Crystal	Method	Remark	Result
Hf3Si2/Si(001) stack, with Pd segregation	r2SCAN with HSE06 band edges	this method failed its lab check	electron barrier height 0.36 eV; hole barrier height 0.76 eV
P-3m1 Ti2O(01-11) on I-42m Cu2ZnGeSe4(001)	r2SCAN+rVV10	this method failed a lab check: work of separation	interface separation energy 1.88 J m-2
Ibam Ti6Ge5(010) on P2/c InTaO4(110)	r2SCAN+rVV10	this method failed a lab check: work of separation	interface separation energy 2.29 J m-2
Hf5Ge3 on InGaAs2(001)	r2SCAN with HSE06 band edges	this method failed its lab check	electron barrier height -0.24 eV; hole barrier height 0.76 eV